Computed values

At the RPBE level, the (110) HoCu₄Al surface [Cmmm] shows an adsorption energy of H by RPBE of -0.72 eV.